{"compound": "alpha-bismuth ferrite", "system": "uniaxially strained by -1.5% along [0001]", "method": "DD-PBE0", "net magnetic moment [μB/atom]": 0.00, "measured": "BiFeO3 (perovskite): saturation moment per atom 0.01 μB (in a saturating field, 5 K, weak ferromagnetism of canted antiferromagnet, epitaxial film, SQUID magnetometry)"}
{"compound": "MoRbF₆", "space_group": "R-3, #148", "method": "TASK", "net magnetic moment [μB/atom]": 0.12}
{"compound": "GdOH", "space_group": "P4/nmm, #129", "method": "r²SCAN", "net magnetic moment [μB/atom]": 2.33}
{"compound": "AlPt₂Fe₂", "space_group": "C2/m, #12", "method": "optB86b-vdW", "net magnetic moment [μB/atom]": 1.09}